Simulation summary

Calculations on MnRe2FeB4 [Pm] with HSE06 hybrid DFT (remark: doubtful) yield an excess enthalpy over a mechanical mixture of Pm Mn<sub>3</sub>FeB<sub>4</sub> and Pm Re<sub>3</sub>FeB<sub>4</sub> of -34.46 meV/atom.